{"formula": "Ge0.875Sn0.125(001) 2×1 surface with spectator H adatoms away from the reaction site, its in-plane lattice fixed to that of Ge (−1.9% strain)", "case": "reaction SiH2Cl2(g) → SiH2Cl* + Cl* (dissociative adsorption) at the two atoms of one dimer (bare Ge and bare Ge), surface cell area 2.56 nm²", "xc": "r²SCAN+rVV10", "remark": "one random arrangement of the alloy", "TS distance between the Si and Ge atoms that become bonded [Å]": 2.85, "TS distance between the Cl and Ge atoms that become bonded [Å]": 2.52, "TS bond length of the Si–Cl bond that is cleaved [Å]": 2.21, "lower bound on the imaginary mode frequency at the first-order saddle point [1/cm]": 102}